Pmc21 AlInN2(100) [wurtzite (11-20)] on P-3m1 Pr2O2S(01-11) | r2SCAN+rVV10 | ideal work of separation 1.68 J m-2 | minimum atom–atom distance between film and substrate 1.81 Å | dipole potential step across the interface 1.30 eV
P213 CoSi(100) on R-3m RbLaS2(10-14) | r2SCAN+rVV10 with HSE06 band edges (remark: this method failed a lab check: a barrier's change between two metals on one substrate) | Schottky barrier height for electrons 1.38 eV | Schottky barrier height for holes 2.05 eV
a-Si0.9B0.1O1.95/GaN insulator-semiconductor interface | r²SCAN (remark: a learned potential made the glass) | density ρ of the insulating film 2.23 g/cm3 | ε_inf (insulator) 2.15
Mo3Al/a-ZrO2 interface | r2SCAN with HSE06 band edges (remark: a learned potential made the glass; doubtful) | Schottky barrier height for holes 3.97 eV